First-principles data

| formula | case | functional | remark | d_min(Si_ads-Ni_surf) [Å] | d_min(H_ads-Ni_surf) [Å] | largest Si-Si bond length change upon adsorption [Å] | largest change in silicon-hydrogen bond length on adsorption [Å] |
|---|---|---|---|---|---|---|---|
| Si2H6 adsorbed on bare NiSi(010), in the setting Pnma, whose b is the shortest axis | coverage 0.89 per nm², intact | r2SCAN+rVV10 | the thin slab distorts; the surface is metastable, as it has a lower form; at best metastable, as a reacted form is lower in r2SCAN+rVV10 | 2.28 | 1.60 | 0.370 | 0.174 |